Task: estimate the r²SCAN result for a neutral interstitial carbon atom (Cᵢ) in Mg₃Y₃IrCuZn [P3, #143] (cell size N_atoms = 27).
Answer: largest shift of a host atom 0.271 Å

Task: estimate the r2SCAN+SOC result for the (110) surface of WMoGe4 [P4/mmm] (9.3 Å film) (remark: doubtful: it includes the strain energy of another functional's geometry).
Answer: surface energy 1.80 J/m²

Q: What does rev-vdW-DF2 give for the lead(IV) oxide (010) surface [Pnnm, #58] (12.5 Å thick film)?
A: The electron affinity is 7.60 eV.

Q: What does BEEF-vdW give for the Ta₄C₂N (112̄0) surface [R3̄m, #166] (7.8 Å thick film) (remark: doubtful: it includes the strain energy of another functional's geometry)?
A: The surface energy is 3.20 J/m².

Q: What does rev-vdW-DF2 give for a (010)-oriented slab of La₃Bi₇ (thickness ≈ 13 Å, Sb substituted for the outermost Bi)?
A: The work function is 3.64 eV.

Task: estimate the GGA-PBEsol result for the MgFe₆Ge₄ (101̄1) surface [R3̄m, #166] (4.2 Å thick film).
Answer: surface energy 1.53 J/m²

Q: What does HISS give for a magnesium atom occupying an indium lattice site (Mg_In) in Ca₅In [P4/mmm, #123] (substituted fraction x = 1/4)?
A: The density of states within about 0.4 eV of the Fermi level is 0.703 states/eV per atom.

Q: What does r²SCAN give for the Hf₄TaN₄ (100) surface [I4/m, #87] (14.0 Å thick film)?
A: The work function is 2.74 eV.

Q: What does GGA-PBEsol give for the TlNiGaF₆ (112̄0) surface [P312, #149] (5.2 Å thick film)?
A: The ionization energy is 5.55 eV.

Q: What does GGA-PBEsol give for the RbCuO₂ (100) surface [Cmcm, #63] (4.9 Å thick film)?
A: The electron affinity is 2.01 eV.

Q: What does HSEsol give for SnH₂F₂ [P2₁, #4]?
A: The theoretical smallest direct gap is 4.947 eV.

Q: What does r2SCAN+D3(BJ)-ATM give for a neutral antimony monovacancy (V_Sb) in GaAl₃As₂Sb₂ [P4̄m2, #115] (cell size N_atoms = 32) (remark: doubtful)?
A: The net spin moment of the cell is 0.481 μB and the largest spin moment on one atom is 0.064 μB.

Task: estimate the MACE-MPA-0 (machine-learned potential) result for a neutral S vacancy (site 4 of 4) in MnS2 [Pm] (24-atom cell, Mn-rich) (remark: doubtful: it includes the strain energy of another functional's geometry).
Answer: formation energy -0.13 eV

Task: estimate the PET-OMat-S (machine-learned potential) result for Sc₈Hf₂Zr [P1̄, #2].
Answer: formation energy 0.05 eV per atom

Task: estimate the HSE result for a neutral iridium monovacancy (V_Ir) in Ta₂NbIr [P4₂/mmc, #131] (32-site supercell, all Δμ = 0 relative to the elemental phases) (remark: doubtful: it includes the strain energy of another functional's geometry).
Answer: formation energy 6.55 eV

Task: estimate the PET-OMat-S (machine-learned potential) result for Ag substituting for In in MgPd3In3 [R-3m] (1 in 12).
Answer: substitution energy 0.28 eV

Task: estimate the HSEsol+SOC result for the Au₂AgIn (100) surface [I4̄m2, #119] (6.1 Å thick film).
Answer: density of states within about 0.2 eV of the Fermi level 0.318 states/eV per atom

Q: What does GGA-PBEsol give for RuRh3 [Pm-3m]?
A: The formation energy is 0.03 eV per atom.

Q: What does r²SCAN give for Ni₃Ge [I4/mmm, #139]?
A: The density of states within about 0.2 eV of the Fermi level is 0.644 states/eV per atom and the mean Fermi velocity is 3.782 10⁵ m/s.

Task: estimate the GGA-PBEsol result for Ir₄CuAl₃ [Fmmm, #69].
Answer: volume 13.2 Å³ per atom

Q: What does GGA-PBEsol give for a cobalt atom occupying a nickel lattice site (Co_Ni) (next to 2 Ag, 4 Cu, 4 Ni and 2 Sn) in Ni₈AgCu₄Sn₃ [Pmmm, #47] (substituted fraction x = 1/16)?
A: The density of states within about 0.4 eV of the Fermi level is 0.537 states/eV per atom.

Q: What does rVV10 give for InRhF₆ [C2/m, #12]?
A: The lowest optical phonon at the zone centre (negative if imaginary) is 91.07 cm⁻¹.

Task: estimate the PET-MAD-S 1.6+D3(BJ) (machine-learned potential) result for Sc substituting for Bi (6-fold site) in laitakarite (Bi4Se3) [R-3m] (1 in 16).
Answer: substitution energy -3.36 eV

Task: estimate the r²SCAN result for Ga₆P₂As₃Sb [Pmm2, #25].
Answer: volume 22.8 Å³ per atom

Q: What does BEEF-vdW give for the (110) surface of AgCu3 [P4/mmm] (7.6 Å film) (remark: doubtful: it includes the strain energy of another functional's geometry)?
A: The surface energy is 1.08 J/m².

Q: What does r²SCAN give for Sr3Cu2Sn4 [C2/m]?
A: The shortest distance between two atoms is 2.533 Å.

Task: estimate the r²SCAN result for a neutral gallium antisite on the silver site (Ga_Ag) in Sc₄Au₂AgGa [R3̄m, #166] (cell size N_atoms = 32).
Answer: density of states within about 0.4 eV of the Fermi level 0.720 states/eV per atom

Task: estimate the GGA-PBEsol result for a neutral palladium monovacancy (V_Pd) (site 3 of 7) in Pd₁₄CuBi [Amm2, #38] (cell size N_atoms = 32).
Answer: density of states within about 0.4 eV of the Fermi level 1.303 states/eV per atom

Task: estimate the r2SCAN+SOC result for the TaW₃N₄ (112̄0) surface [P6̄m2, #187] (7.2 Å thick film) (remark: doubtful: it includes the strain energy of another functional's geometry).
Answer: surface energy 2.09 J/m²

Task: estimate the PBEsol+DMFT result for Ta2WMo3N4 [P4mm].
Answer: largest lasting moment of a d shell in the paramagnet 0.071 μB and largest instantaneous moment of a d shell 1.699 μB

Q: What does TPSSh give for Cd₂Zn₃Hg₃S₂Te₆ [C2, #5]?
A: The theoretical band gap is 0.92 eV.

Q: What does vdW-DF give for the MoIr₄Cu₃Al₄ (100) surface [C2, #5] (8.1 Å thick film)?
A: The density of states within about 0.2 eV of the Fermi level is 0.545 states/eV per atom.